HSE06 predicts that a Si dangling bond (backed by one Ge, one O and one Si) with Sb in place of the Si near the interface of SiO2 on Si0.5Ge0.5(001) strained to Si (located in Si0.5Ge0.5, interface 2 at a distance of 0.7 Å) (remark: one site in one model; one charge is only metastable; this method missed its lab check) has a Fermi level position above the Si0.5Ge0.5 VBM where the stable charge state changes between 0 and -1 of 1.78 eV, a Fermi level position above the Si0.5Ge0.5 VBM where the stable charge state changes between 0 and -2 of 1.55 eV and a Fermi level position above the Si0.5Ge0.5 VBM where the stable charge state changes between -1 and -2 of 1.31 eV. HISS gives a Si vacancy near the heterointerface of Si0.5Ge0.5 coherently grown on Si(001) (4.8 Å into Si from interface 1, 4-fold Si-coordinated site) (remark: one site in one model; one charge is only metastable; a nearby site is lower; a lower state of another sort isn't counted; the same calculation in HSE06 missed its lab check) a Fermi level position above the Si0.5Ge0.5 VBM where the stable charge state changes between +2 and +1 of -0.33 eV.